First-principles data

With PBE+D3(BJ), we obtain for Al4SeS3 in P-3m1 (P-3m1 order with 17% unlike pairs) an atomic volume of 22.2 A^3/atom.
With PBE+D3(BJ), we obtain for SbNbBi2Cl2 in P3m1, no. 156 an atomic volume of 24.3 A^3/atom.